Computed values

DFT-HSE06 gives the (010) surface of monoclinic SSn2Te in Cm, #8 (8.5 Å film) a computed band gap E_g of 1.12 eV.